First-principles data

| Compound | Case | Theory | Remark | Fermi-referenced Mo 3d5/2 XPS binding energy calibrated to a single measured peak [eV] | XPS chemical shift of Mo 3d5/2 from the substrate component [eV] | Initial-state contribution to the substrate-referenced molybdenum 3d5/2 binding-energy shift [eV] | Core-hole screening contribution to the Mo 3d5/2 BE shift relative to the substrate signal [eV] |
|---|---|---|---|---|---|---|---|
| clean (110) surface of molybdenum | surface Mo atom (bonded to 10 Mo, and to 2 Cl of the adsorbate; 0.1 Å above the adsorbate-free surface's top heavy atom) beside the adsorbed product of the step MoCl4* → MoCl3* + Cl* (earlier: MoCl5 dissociates at its bond to Cl), surface coverage 0.89 nm⁻² | r2SCAN ΔSCF on r2SCAN+rVV10 geometries | its lab check passed, but had no case like this; the product may have lower forms | 227.85 | -0.04 | 0.18 | -0.22 |